First-principles data

## theta-aluminium oxide, Hf-Hf pair (Hf_Al–Hf_Al), charge +1, spin 1/2, on the Al site with 6 O at a mean 1.93 Å and the Al site with 6 O at a mean 1.93 Å, about Cs symmetry, nucleus: Al with 4 O at 1.74 to 1.78 Å, 3.28 Å from the atom with the most spin, mean of 2 alike
HSE06 results
remark: the isotropic part lacks core polarization
principal ²⁷Al hyperfine value (smallest in size): 6.33 MHz
principal ²⁷Al hyperfine value (middle in size): 6.43 MHz
principal ²⁷Al hyperfine value (largest in size): 8.43 MHz